Simulation summary

Hf3Cu4Si2 in No. 189, anion: Si by r2SCAN meta-GGA => energy change on hydrolysis to give SiH4 -1.92 eV per H₂O
D88 Zr5Si3, anion: Si by r2SCAN meta-GGA => energy change on hydrolysis to give SiH4 -1.77 eV per H₂O